First-principles data

| Crystal | System | Theory | Remark | Result |
|---|---|---|---|---|
| BH<sub>2</sub>I(ads) → BHI(ads) + H(ads) on the Mo(321) surface | - | harmonic transition-state theory on rev-vdW-DF2 | this method missed its lab check on barriers | log10 of the forward rate coefficient in s⁻¹ at 200 °C 7.1; log10 of the forward rate coefficient in s⁻¹ at 300 °C 8.2; log10 of the forward rate coefficient in s⁻¹ at 400 °C 8.9; log₁₀(k_−1/s⁻¹), reverse step, per site with θ = 1 for each reacting adsorbate, T = 300 °C 8.5; log10 of the fraction of gas-phase collisions with the surface that lead to reaction at 300 °C 0.0 |
| reaction Ru(Me-amd)2(CO)2* + O* → Ru(Me-amd)(CO)2* + CH3NC(CH3)(O)NCH3* on Ru(10-11) | Me-amd: N,N'-dimethylacetamidinate | harmonic transition-state theory on optB88-vdW//rev-vdW-DF2 | the same calculation in rev-vdW-DF2 missed its lab check on barriers; the saddle is only one stage's, and another may be higher; DFT didn't follow the whole path | common logarithm of the rate constant of the forward reaction in s⁻¹ per site, at 200 °C and unit coverages -7.1; common logarithm of the rate constant of the forward reaction in s⁻¹ per site, at 300 °C and unit coverages -3.7; common logarithm of the rate constant of the forward reaction in s⁻¹ per site, at 400 °C and unit coverages -1.4; log₁₀(k_−1/s⁻¹), reverse step, per site with θ = 1 for each reacting adsorbate, T = 300 °C -2.7 |
| CHCHCHCCHC(ads) → CCHCHCCHC(ads) + H(ads) on the Rh(111) surface | - | harmonic transition-state theory on RPBE//rev-vdW-DF2 | - | log10 of the forward rate coefficient in s⁻¹ at 200 °C 10.3; log10 of the forward rate coefficient in s⁻¹ at 300 °C 10.8; log10 of the forward rate coefficient in s⁻¹ at 400 °C 11.2; log₁₀(k_−1/s⁻¹), reverse step, per site with θ = 1 for each reacting adsorbate, T = 300 °C 7.9 |